DFT results

Task: estimate the PBE+D3(BJ) result for Pb_{In} (site 2 of 2) in epsilon-InSe (substitution level 1/16) (remark: doubtful: the moment doesn't fit the electron count, so bands are partly filled on this k-mesh).
Answer: net spin magnetisation per cell 0.766 Bohr magnetons and largest local magnetic moment (spin contribution) 0.106 Bohr magnetons

Task: estimate the LAK result for Fe_{Mo} (site 1 of 4) in ordered MoS1.75Te0.25 (Pm) (25% Fe-doped) (remark: doubtful).
Answer: net spin magnetisation per cell 2.049 Bohr magnetons and largest local magnetic moment (spin contribution) 2.580 Bohr magnetons

Q: What does SCAN give for C substituting for N (4-fold site) in LiGe2N3 (Cmc21) (1 in 18)?
A: The net spin magnetisation per cell is 1 Bohr magnetons and the largest local magnetic moment (spin contribution) is 0.393 Bohr magnetons.

Q: What does DFT (PBEsol) give for Si_{Al} (site 2 of 2) in Al2B3N5 (R3m) (substitution level 1/8) (remark: doubtful)?
A: The net spin magnetisation per cell is 0.455 Bohr magnetons and the largest local magnetic moment (spin contribution) is 0.006 Bohr magnetons.